Calculated properties

PBE predicts that an Ag-for-Li substitution in TlNi2Li in P63/mmc (1 in 6) (remark: doubtful: it includes the strain energy of another functional's geometry) has a substitution energy of 0.85 eV.

PBEsol predicts that a Co-for-Si substitution (site 4 of 5) in SnSi13 in R3 (1 in 26) has a substitution energy of 1.47 eV.

r2SCAN gives a Sn-for-In substitution (next to 4 P) in Al3In2P4As in R3m (1 in 8) a substitution energy of 1.58 eV.

PBE+D3(BJ) gives an In-for-Sn substitution (site 2 of 2) in Sn3TiSe8 in P-3m1 (1 in 9) a substitution energy of 0.39 eV.

r²SCAN+D4 gives a Zn-for-Cd substitution (site 4 of 5) in Cd5MgTe6 in P3m1 (1 in 15) (remark: doubtful: it includes the strain energy of another functional's geometry) a substitution energy of 0.05 eV.

r²SCAN+D4 gives a Br-for-Se substitution (site 1 of 4) in GaIn3Se4 in P3m1 (1 in 16) (remark: doubtful: it includes the strain energy of another functional's geometry) a substitution energy of 0.69 eV.

r2SCAN predicts that a C-for-F substitution in Ta2F in Fmmm (1 in 12) has a substitution energy of 5.29 eV.

LDA gives a P-for-Se substitution (site 2 of 2) in AlSe in P-6m2 (1 in 16) a substitution energy of 1.55 eV.

PET-OMAD-S (machine-learned potential) gives a Zn-for-Al substitution in AlAu2Mg in P63/mmc (1 in 8) a substitution energy of 0.40 eV.

LDA predicts that Si substituting for As (next to 3 Ga and 1 In) in In3GaP2As2 in R3m (1 in 8) (remark: doubtful: it includes the strain energy of another functional's geometry) has a substitution energy of 1.39 eV.

r²SCAN+rVV10 gives Se substituting for Te in a sheet of MoTe2 (1 in 24) a substitution energy of -0.63 eV.

PBE gives a Ga-for-Co substitution in CoMnB4 in Pmm2 (1 in 4) (remark: doubtful: it includes the strain energy of another functional's geometry) a substitution energy of 3.30 eV.